DFT results

Formula	Space group	Theory	DOS at E_F [per eV per atom]
Nb5Pt3	Fmmm	r2SCAN	0.916
HfNiSb	Pnma	r2SCAN	0.477
Ti2NbIn	P4/mmm	r2SCAN	1.014
NaPdTl2	P4/mmm	r2SCAN	0.351
CaMgBi2	P4/nmm	r2SCAN	0.203
HfTcSb	Pnma	r2SCAN	0.11